Calculated properties

r²SCAN predicts that Ge3P4 (space group P6_3/m) (remark: without LO-TO splitting) has a maximum zone-center phonon frequency (no LO-TO splitting) of 412 cm-1.